DFT results

Calculations on SnPtS3Te in P3m1 (-1.6% uniaxial strain along [11-20]) with r2SCAN+rVV10 yield an average Poisson strain of 0.609 %.
Calculations on BiGa2FeO6 in R3 with LDA (remark: not the ground state) yield a calculated E_gap of 0.5 eV.
Calculations on MnMoV₆ in Cmmm with r2SCAN+rVV10 yield a DOS within ~0.2 eV of E_F of 1.077 states/eV per atom.
Calculations on CoNi8 in I4/mmm with SevenNet-0 (machine-learned potential) (remark: without LO-TO splitting) yield a top zone-centre optical mode of 284 cm-1.
Calculations on Al₂Cu₄NiTi in Pmmm (+2% equibiaxial strain in (010), other strain components zero) with HSE yield a calculated E_gap of 0.0 eV.
Calculations on NbSTe in Imma with AM05 yield a DOS within ~0.2 eV of E_F of 0.491 states/eV per atom.
With HSE, we obtain for Zn₂Cd₃MgTe₆ in P3m1 a calculated E_gap of 1.7 eV.
Calculations on AgLaO₃ in Pm3̄m with vdW-DF-cx yield a cell volume per atom of 13 A^3/atom.
With HISS, we obtain for NbMnCdZnO₆ in P1 (non-spin-polarized) an E − E_FM (FM-initialized reference) of 2679 meV per Mn atom.
With HSE, we obtain for PdCrP in P6̄2m (two-up, one-down spin sequence) a calculated E_gap of 0.0 eV.
With evGW0@PBEsol, we obtain for ZrCdSi₂O₇ in C2 a calculated smallest valence-to-conduction band gap at the same k-point of 6.174 eV.
Calculations on Al₂NiRh in Fm3̄m with r²SCAN yield a ΔH_f of -0.9 eV atom⁻¹.
With HSE, we obtain for orthorhombic calcium zirconate (+0.8% (010) biaxial strain) an a of 5.809 Å, a b-axis length of 7.976 Å, a length of lattice vector c of 5.626 Å, a ρ_calc of 4.569 g cm⁻³, a mean nearest-neighbour distance of 2.148 Å and a minimum first-shell coordination distance d_min of Zr of 2.094 Å. In experiments on CaZrO3 (perovskite, Pnma), a = 4.02 Å (on the paper's own axes). In experiments on unstrained CaZrO3 (perovskite type, Pnma), the density is 4.621 g/cm³ (X-ray cell volume).
With MACE-MPA-0 (machine-learned potential), we obtain for Ru2GeSi in P21 a cell volume per atom of 14 A^3/atom.
With GGA-PBEsol, we obtain for GaNi₃Co₄ in I4/mmm (-1% (001) biaxial strain) an a of 3.420 Å, a length of lattice vector c of 14.48 Å, a ρ_calc of 9.441 g cm⁻³, a mean nearest-neighbour distance of 2.419 Å, a minimum first-shell coordination distance d_min of Co of 2.418 Å and a longest Co bond length in the first coordination shell of 2.531 Å.
Calculations on NiPt₂Ti₂ZrGe₃ in P1 (ordered P1 structure with 56% unlike-atom pairs) with HSE yield a calculated E_gap of 1.1 eV.
Calculations on ReCr8 in I4/mmm with PET-OMat-S (machine-learned potential) yield a lowest ω_opt(Γ) (< 0 if imaginary) of 136.3 cm-1.
Calculations on LiBa4Bi3O12 in Im-3m (-2% uniaxial strain along [111]) with PBEsol+D3(BJ) yield a calculated E_gap of 0.4 eV.
With GGA-PBEsol, we obtain for Zn₃Be₂SSe₄ in I4̄m2 a bulk elastic modulus of 73 GPa.
With HSE12, we obtain for MgCuP in P4/nmm an elastic stiffness constant C13 of 71.24 GPa, an elastic stiffness constant C33 of 164.8 GPa, an elastic stiffness constant C44 of 66.23 GPa, a Poisson's ratio (Hill) of 0.276, a longitudinal wave speed c_L in a polycrystal of 6.151 km/s and a speed of sound (shear waves, polycrystal) of 3.420 km/s.
With HSE, we obtain for PbPd₅P in P4/mmm a DOS within ~0.2 eV of E_F of 0.299 states/eV per atom.
Calculations on CdAgCuSiSe₂Te₂ in P1 with r²SCAN yield a cell volume per atom of 27 A^3/atom.
Calculations on Mg3Y4Ag in P4/mmm (-1% biaxial strain in the (110) plane) with r²SCAN yield an out-of-plane strain ε_⊥ for the (110) orientation of 0.529 %.
With GGA-PBEsol, we obtain for Ag₆AsPS₈ in Pm an orientationally averaged effective hole mass (harmonic average) of 0.831 m0.
Calculations on gamma-bismuth stannate (-2% (110) biaxial strain) with GGA-PBEsol yield an electron effective mass m* of 0.38 m0.
With LDA, we obtain for VMnFeMg in P-43m (remark: doubtful) a magnetization M of 0.7 μB/atom.
With r2SCAN+D3(BJ), we obtain for WSSe in P3m1 (+1.5% (0001) biaxial strain) an orientationally averaged effective hole mass (harmonic average) of 0.773 m0, an elastic strain energy of 7.038 meV per atom and a ⟨σ_∥⟩ (tension positive) of 3.901 GPa.
With BEEF-vdW, we obtain for PdMn₂Ti₃ in P4/mmm (remark: doubtful: it includes the strain energy of another functional's geometry) a ΔH_f of -0.4 eV atom⁻¹.
Calculations on AlNi₅Mn in P4/mmm with rev-vdW-DF2 (remark: not the ground state) yield a magnetization M of 0.0 μB/atom.
Calculations on NiCo₂Fe₅ in P4₂/mmc with SOGGA11 yield a calculated E_gap of 0.0 eV.
Calculations on Ni₇Ru₃ in C2/m with GGA-PBEsol yield a DOS within ~0.2 eV of E_F of 1.696 states/eV per atom, a spin polarization near the Fermi level of -2.60 % and a largest on-site spin moment of 0.313 Bohr magnetons.
Calculations on aluminum selenide in Imm2 with TASK yield an orientationally averaged effective hole mass (harmonic average) of 0.972 m0.